Computed values

[r²SCAN] La4Ru2In5 in P2/m, no. 10: Drude plasma energy ħΩ_p = 3.16 eV, RMS Fermi velocity = 3.90 ×10⁵ m/s, electrical resistivity times electron MFP = 21.0 ×10⁻¹⁶ Ω m², minimum plasma frequency = 2.64 eV, largest principal plasma frequency = 3.81 eV, resistivity scaling figure of merit ρλ for the best axis = 15.7 ×10⁻¹⁶ Ω m²
[r²SCAN] Ca2PdZn3 in R-3m, no. 166: Drude plasma energy ħΩ_p = 5.76 eV, RMS Fermi velocity = 6.59 ×10⁵ m/s, electrical resistivity times electron MFP = 11.1 ×10⁻¹⁶ Ω m², minimum plasma frequency = 5.55 eV, largest principal plasma frequency = 5.87 eV, resistivity scaling figure of merit ρλ for the best axis = 10.8 ×10⁻¹⁶ Ω m²
[r²SCAN] ordered Sr0.5Ca0.5Pd in P4/mmm, no. 123: Drude plasma energy ħΩ_p = 3.55 eV, RMS Fermi velocity = 5.74 ×10⁵ m/s, electrical resistivity times electron MFP = 25.7 ×10⁻¹⁶ Ω m², minimum plasma frequency = 3.07 eV, largest principal plasma frequency = 3.77 eV, resistivity scaling figure of merit ρλ for the best axis = 24.6 ×10⁻¹⁶ Ω m²
[r²SCAN] TaMn2FeC in P4/mmm, no. 123: Drude plasma energy ħΩ_p = 3.04 eV, RMS Fermi velocity = 3.40 ×10⁵ m/s, electrical resistivity times electron MFP = 19.5 ×10⁻¹⁶ Ω m², minimum plasma frequency = 2.68 eV, largest principal plasma frequency = 3.66 eV, resistivity scaling figure of merit ρλ for the best axis = 14.4 ×10⁻¹⁶ Ω m²